hydroxylated monoclinic HfO2(001), with 7.6 bridging OH per nm², after replacing 7.6 OH per nm² by F (1.05 nm² cell) was studied in rev-vdW-DF2//r2SCAN+rVV10, where its shift of the vacuum level from the unmodified surface (against the potential deep in the slab) equals 0.85 eV.
Si(100)-(2×1), with one OH and one H on each dimer, and every OH on the same side of the row, after replacing 3.4 OH per nm² by Cl (1.18 nm² cell) was studied in HSE06//r2SCAN+rVV10 (remark: r2SCAN+rVV10 missed its lab check on level shifts), where its shift of the vacuum level from the unmodified surface (against the potential deep in the slab) equals 0.97 eV.